SnKPS4 (#14) | r2SCAN shifted to the HSE06 gap | refractive index at 12° from [001] at a wavelength of 589 nm 2.33 | refractive index n_b at 589 nm 2.56 | refractive index at 589 nm in a direction 51° from the a axis 2.58
AlSr3As3 (#62) | r2SCAN+rVV10 shifted to the HSE06 gap | refractive index at 589 nm for light polarized along a 3.26 | refractive index n_b at 589 nm 3.36 | n_c(589 nm) 3.31
Rb3OsO6H2 (#11) | r2SCAN shifted to the HSE06 gap | refractive index at 589 nm in a direction 8° from the a axis 1.85 | refractive index approximately perpendicular to (001) at a wavelength of 589 nm 2.05 | refractive index n_b at 589 nm 2.09
BaSrNp2O6 (Cmmm) | r2SCAN shifted to the HSE06 gap | refractive index at 589 nm for light polarized along a 2.04 | refractive index n_b at 589 nm 2.05 | n_c(589 nm) 2.09
C11H11F3N2O3S (#2) | r2SCAN+rVV10 shifted to the HSE06 gap | refractive index at 589 nm for light polarized at 27° to b 1.52 | refractive index at 589 nm in a direction 19° from the a axis 1.74 | refractive index at 17° from [001] at a wavelength of 589 nm 1.86
MgCoMn3O8 (R-3m) | r2SCAN+U shifted to the HSE06 gap | n_⊥c (λ = 589 nm) 2.61 | n_c(589 nm) 2.18
SnBi2CaO6 (#146) | r2SCAN shifted to the HSE06 gap + spin-orbit coupling | n_⊥c (λ = 589 nm) 2.38 | n_c(589 nm) 2.31
BeLuRbSe3 (#63) | r2SCAN+rVV10 shifted to the HSE06 gap | refractive index at 589 nm for light polarized along a 2.42 | refractive index n_b at 589 nm 2.27 | n_c(589 nm) 2.40
C30H24N4O2 (#1) | r2SCAN+rVV10 shifted to the HSE06 gap | refractive index at 589 nm for light polarized at 37° to b 1.66 | refractive index at 43° from [001] at a wavelength of 589 nm 1.97 | refractive index at 589 nm in a direction 28° from the a axis 2.27
Cu2K2GeS4 (#13) | r2SCAN shifted to the HSE06 gap | refractive index at 589 nm normal to the bc plane 2.29 | refractive index n_b at 589 nm 2.41 | n_c(589 nm) 2.51
TlCaBiCl6 (P-31c) | r2SCAN+rVV10 shifted to the HSE06 gap | n_⊥c (λ = 589 nm) 1.96 | n_c(589 nm) 1.94
BaMgBiI (R-3m) | r2SCAN shifted to the HSE06 gap + spin-orbit coupling | n_⊥c (λ = 589 nm) 3.32 | n_c(589 nm) 3.28
ordered SnSe0.5S0.5 (#26) | r2SCAN+rVV10 shifted to the HSE06 gap | refractive index at 589 nm for light polarized along a 5.23 | refractive index n_b at 589 nm 4.42 | n_c(589 nm) 5.72
Ba2SrCu2HgO6 (P4/mmm) | r2SCAN shifted to the HSE06 gap | n_⊥c (λ = 589 nm) 2.87 | n_c(589 nm) 2.21
Pu2AcK3O9 (#156) | r2SCAN shifted to the HSE06 gap | n_⊥c (λ = 589 nm) 2.20 | n_c(589 nm) 2.21
MgZnGeO4 (Imma) | r2SCAN shifted to the HSE06 gap | refractive index at 589 nm for light polarized along a 1.85 | refractive index n_b at 589 nm 1.87 | n_c(589 nm) 1.86
CsH3P2O6 (P-1) | r2SCAN shifted to the HSE06 gap | refractive index at 25° from [001] at a wavelength of 589 nm 1.56 | refractive index at 589 nm for light polarized at 56° to b 1.59 | refractive index at 589 nm in a direction 32° from the a axis 1.59
AuPS4 (#2) | r2SCAN+rVV10 shifted to the HSE06 gap | refractive index at 589 nm for light polarized at 37° to b 2.32 | refractive index at 589 nm in a direction 28° from the a axis 2.43 | refractive index at 40° from [001] at a wavelength of 589 nm 3.29
VSeI (I-4m2) | r2SCAN+rVV10 shifted to the HSE06 gap | n_⊥c (λ = 589 nm) 3.15 | n_c(589 nm) 2.84
Ga2InLiF8 (#147) | r2SCAN shifted to the HSE06 gap | n_⊥c (λ = 589 nm) 1.59 | n_c(589 nm) 1.58
BiPbCsI6 (#149) | r2SCAN+rVV10 shifted to the HSE06 gap | n_⊥c (λ = 589 nm) 2.37 | n_c(589 nm) 2.34
C25H27N3O4 (#1) | r2SCAN+rVV10 shifted to the HSE06 gap | refractive index at 52° from [001] at a wavelength of 589 nm 1.64 | refractive index at 589 nm for light polarized at 39° to b 1.81 | refractive index at 38° from [001] at a wavelength of 589 nm 1.86
W2MoSe2S4 (P3m1) | r2SCAN+rVV10 shifted to the HSE06 gap | n_⊥c (λ = 589 nm) 4.62 | n_c(589 nm) 3.12
UNd2Se5 (#62) | r2SCAN+rVV10 shifted to the HSE06 gap | refractive index at 589 nm for light polarized along a 3.08 | refractive index n_b at 589 nm 3.56 | n_c(589 nm) 3.17
UY2Na2Te6 (#12) | r2SCAN+rVV10 shifted to the HSE06 gap | refractive index along c* at a wavelength of 589 nm 2.62 | refractive index at 589 nm for light polarized at 27° to b 3.05 | refractive index at 589 nm in a direction 27° from the a axis 3.10
2H-TaNaS2 | r2SCAN shifted to the HSE06 gap | n_⊥c (λ = 589 nm) 4.84 | n_c(589 nm) 2.92
AlPSe4 (#23) | r2SCAN+rVV10 shifted to the HSE06 gap | refractive index at 589 nm for light polarized along a 2.60 | refractive index n_b at 589 nm 2.36 | n_c(589 nm) 2.38
PuCaO4 (#166) | r2SCAN shifted to the HSE06 gap | n_⊥c (λ = 589 nm) 3.02 | n_c(589 nm) 2.60
Rh2NiNa2Se6 (#12) | r2SCAN shifted to the HSE06 gap | refractive index n_b at 589 nm 2.98 | refractive index approximately perpendicular to (001) at a wavelength of 589 nm 2.65 | refractive index at 589 nm in a direction 4° from the a axis 3.56
alpha-PtI4 | r2SCAN+rVV10 shifted to the HSE06 gap | refractive index at 589 nm for light polarized along a 4.67 | refractive index n_b at 589 nm 4.41 | n_c(589 nm) 4.98
In2YCsBr6 (#146) | r2SCAN+rVV10 shifted to the HSE06 gap | n_⊥c (λ = 589 nm) 2.07 | n_c(589 nm) 2.03
Li3FrTe2 (#12) | r2SCAN+rVV10 shifted to the HSE06 gap | refractive index at 589 nm for light polarized along a 2.27 | refractive index n_b at 589 nm 2.27 | refractive index along c* at a wavelength of 589 nm 2.30